First-principles data

[transition-state theory on optB88-vdW//r2SCAN+rVV10] clean (010) surface of orthorhombic NiSi (Pnma, b < a and b < c), reaction [C4H9S]* + Hf(NMe2)4 → NMe2* + [C4H9S]Hf(NMe2)3 (Hf(NMe2)4 = tetrakis(dimethylamido)hafnium) at a full inhibitor layer of butanethiol (bound by BuSH → C4H9S* + H*; 4.4 per nm²), less one molecule per cell,, 1.13 nm² surface unit cell, gas-phase pressure of 10 Pa (remark: not checked against measurements; crowded by its periodic images; from a constrained structure, not a true saddle; other bonds change too; the reference layer relaxed to a lower form; the slab has a lower form; with estimated vibrations): log10(net TOF / s⁻¹) at 150 °C, without competing reactions = -24.2, log10(net TOF / s⁻¹) at 250 °C, without competing reactions = -20.9, log10(net TOF / s⁻¹) at 350 °C, without competing reactions = -18.7
[transition-state theory on rev-vdW-DF2//r2SCAN+rVV10] amorphous Al₂O₃ with 7.2×10¹⁴ OH/cm², reaction O-H* + Ru(dmpd)2 → O-Ru(dmpd)* + Hdmpd (Ru(dmpd)2 = bis(2,4-dimethylpentadienyl)ruthenium), 2.22 nm² surface unit cell, gas-phase pressure of 10 Pa (remark: this method missed its lab check on sticking probabilities; a lower path may exist; one patch of a glass that a learned potential made; the saddle may be that of another motion; the slab has a lower form): log10(net TOF / s⁻¹) at 150 °C, without competing reactions = -6.0, log10(net TOF / s⁻¹) at 250 °C, without competing reactions = -5.2, log10(net TOF / s⁻¹) at 350 °C, without competing reactions = -4.7, log10(net TOF / s⁻¹) at 450 °C, without competing reactions = -4.3
[transition-state theory on HSE06-D3(BJ)//r2SCAN+rVV10] hydroxylated monoclinic ZrO2(-111), with 4.5 bridging OH per nm², reaction Ru(acac)3 → Ru(acac)2* + acac* (Ru(acac)3 = tris(acetylacetonato)ruthenium), 1.33 nm² cell, gas at 10 Pa (remark: r2SCAN+rVV10 missed its lab check on sticking probabilities; a lower, reacted state exists; the product can fall back, so it assumes a further step that takes 1 s; with estimated vibrations): log10(net TOF / s⁻¹) at 150 °C, without competing reactions = 0.2, log10(net TOF / s⁻¹) at 250 °C, without competing reactions = 0.7, log10(net TOF / s⁻¹) at 350 °C, without competing reactions = -0.8, log10(net TOF / s⁻¹) at 450 °C, without competing reactions = -3.0
[transition-state theory on r2SCAN+rVV10] amorphous HfO₂ with 6.7×10¹⁴ OH/cm², reaction [C4H7O2]* + Hf(NMe2)4 → NMe2* + [C4H7O2]Hf(NMe2)3* (Hf(NMe2)4 = tetrakis(dimethylamido)hafnium) at a full inhibitor layer of butanoic acid (bound by nPrCOOH + OH* → C4H7O2* + H2O; 5.0 per nm²), less one molecule per cell,, 1.19 nm² surface unit cell, gas-phase pressure of 10 Pa (remark: not checked against measurements; a higher saddle may lie on the way; from a constrained structure, not a true saddle; one patch of a glass that a learned potential made; the product can fall back, so it assumes a further step that takes 1 s; with estimated vibrations): log10(net TOF / s⁻¹) at 150 °C, without competing reactions = -43.4, log10(net TOF / s⁻¹) at 250 °C, without competing reactions = -39.1, log10(net TOF / s⁻¹) at 350 °C, without competing reactions = -36.1
[transition-state theory on optB88-vdW//r2SCAN+rVV10] clean tantalum (110) surface, reaction Ru(EtCp)2 → C14H17Ru* + H* (by C-H scission; Ru(EtCp)2 = bis(ethylcyclopentadienyl)ruthenium), 1.23 nm² surface unit cell, gas-phase pressure of 10 Pa (remark: r2SCAN+rVV10 missed its lab check on sticking probabilities; assumes that the H is carried off; the adsorbed molecule has a nearly broken bond; with estimated vibrations): log10(net TOF / s⁻¹) at 150 °C, without competing reactions = 3.2, log10(net TOF / s⁻¹) at 250 °C, without competing reactions = 4.1, log10(net TOF / s⁻¹) at 350 °C, without competing reactions = 4.1, log10(net TOF / s⁻¹) at 450 °C, without competing reactions = 4.1
[transition-state theory on rev-vdW-DF2//r2SCAN+rVV10] clean ruthenium (0001) surface, reaction PC4H11O3* + PC4H10O3* → P2C8H19O5* + H2O* at a full inhibitor layer of butylphosphonic acid (bound by BuPO3H2 → PC4H10O3* + ½ H2; 5.7 per nm²), 1.57 nm² of surface per supercell (remark: r2SCAN+rVV10 missed its lab check on layers' densities and losses; a lower path may exist; faster ways of decomposing weren't searched; other bonds change too; the product can fall back, so it assumes a further step that takes 1 s; the products may lie far above their lowest places; with estimated vibrations): log10(net TOF / s⁻¹) at 150 °C, without competing reactions = -10.2, log10(net TOF / s⁻¹) at 250 °C, without competing reactions = -8.3, log10(net TOF / s⁻¹) at 350 °C, without competing reactions = -7.0, log10(net TOF / s⁻¹) at 450 °C, without competing reactions = -6.0
[transition-state theory on rev-vdW-DF2//r2SCAN+rVV10] disordered RuO₂ layer on Ru(0001), with 3.8 OH per nm² (a model of ruthenium's native oxide), reaction O-H* + Ru(tmm)(CO)3 → O-Ru(CO)3(tmm·H)* (Ru(tmm)(CO)3 = tricarbonyl(trimethylenemethane)ruthenium) at a full inhibitor layer of pyridine (bound by pyridine → pyridine*; 1.9 per nm²), 1.57 nm² surface unit cell, gas-phase pressure of 10 Pa (remark: not checked against measurements; its electronic state is in doubt; one patch of a glass that a learned potential made; the product can fall back, so it assumes a further step that takes 1 s; the reference layer relaxed to a lower form; with estimated vibrations): log10(net TOF / s⁻¹) at 150 °C, without competing reactions = -9.5, log10(net TOF / s⁻¹) at 250 °C, without competing reactions = -10.3, log10(net TOF / s⁻¹) at 350 °C, without competing reactions = -10.9
[transition-state theory on r2SCAN+rVV10] bare C54-TiSi2(001), reaction C4H9S* → C4H9* + S* at a full inhibitor layer of butanethiol (bound by BuSH → C4H9S* + H*; 5.1 per nm²), 1.57 nm² cell (remark: this method missed its lab check on layers' densities and losses; the loss may only thin the layer; the product can fall back, so it assumes a further step that takes 1 s; the products may lie far above their lowest places; the slab has a lower form; with estimated vibrations): log10(net TOF / s⁻¹) at 150 °C, without competing reactions = -5.3, log10(net TOF / s⁻¹) at 250 °C, without competing reactions = -4.2, log10(net TOF / s⁻¹) at 350 °C, without competing reactions = -3.5, log10(net TOF / s⁻¹) at 450 °C, without competing reactions = -3.0
[transition-state theory on r2SCAN+rVV10] dimerized Si(100)-(2×1) slab bearing one OH per dimer along one side of the row and one H per dimer along the other, reaction Si-H* + Ru(tmm)(CO)3 → Si-Ru(CO)3(tmm·H)* (Ru(tmm)(CO)3 = tricarbonyl(trimethylenemethane)ruthenium) at a full inhibitor layer of (dimethylamino)trimethylsilane (bound by SiMe3(NMe2) + H* → SiC3H9* + C2H7N; 3.4 per nm²), 1.18 nm² surface unit cell, gas-phase pressure of 10 Pa (remark: not checked against measurements; a surface atom is drawn up, over an unknown barrier; an electron may have moved between the precursor and the surface; from a constrained structure, not a true saddle; its electronic state is in doubt; other bonds change too; the final products' energy is unknown; with estimated vibrations): log10(net TOF / s⁻¹) at 150 °C, without competing reactions = -72.5, log10(net TOF / s⁻¹) at 250 °C, without competing reactions = -58.9, log10(net TOF / s⁻¹) at 350 °C, without competing reactions = -49.6
[transition-state theory on r2SCAN+rVV10] clean copper (111) surface, reaction Si(OH)(OtBu)3 → C12H27O4Si* + H* (by O-H scission; Si(OH)(OtBu)3 = tris(tert-butoxy)(hydroxy)silane) at a full inhibitor layer of butanethiol (bound by BuSH → C4H9S* + ½ H2; 6.1 per nm²), 1.48 nm² surface unit cell, gas-phase pressure of 10 Pa (remark: not checked against measurements; a structure isn't fully relaxed; a surface atom is drawn up, over an unknown barrier; an inhibitor lifts off the surface, over an unknown barrier; from a constrained structure, not a true saddle; includes a rearrangement of the surface; the final products' energy is unknown; with estimated vibrations): log10(net TOF / s⁻¹) at 150 °C, without competing reactions = -52.1, log10(net TOF / s⁻¹) at 250 °C, without competing reactions = -42.5, log10(net TOF / s⁻¹) at 350 °C, without competing reactions = -35.9
[transition-state theory on optB88-vdW//r2SCAN+rVV10] clean TiN(100) surface, reaction [C2H6N]* + Mo(CO)6 → [C2H6N]Mo(CO)5* + CO at a full inhibitor layer of bis(dimethylamino)dimethylsilane (bound by SiMe2(NMe2)2 → SiC4H12N* + C2H6N*; 1.1 per nm²), 1.78 nm² surface unit cell, gas-phase pressure of 10 Pa (remark: not checked against measurements; an unconfirmed saddle; other bonds change too; with estimated vibrations): log10(net TOF / s⁻¹) at 150 °C, without competing reactions = -19.6, log10(net TOF / s⁻¹) at 250 °C, without competing reactions = -16.4, log10(net TOF / s⁻¹) at 350 °C, without competing reactions = -14.2
[transition-state theory on r2SCAN+rVV10] a-Si₃N₄ surface bearing 4.3 NH₂ groups and 4.3 NH groups per nm², reaction N-H* + Hf(NMe2)4 → N-Hf(NMe2)3* + HNMe2 (Hf(NMe2)4 = tetrakis(dimethylamido)hafnium) at a full inhibitor layer of benzoic acid (bound by PhCOOH + NH2* → C7H5O2* + NH3; 4.3 per nm²), 1.16 nm² surface unit cell, gas-phase pressure of 10 Pa (remark: not checked against measurements; from a constrained structure, not a true saddle; its edge-sharing tetrahedra may be unusually reactive; one patch of a glass that a learned potential made; the final products' energy is unknown; the slab has a lower form; with estimated vibrations): log10(net TOF / s⁻¹) at 150 °C, without competing reactions = -93.0, log10(net TOF / s⁻¹) at 250 °C, without competing reactions = -76.5, log10(net TOF / s⁻¹) at 350 °C, without competing reactions = -65.3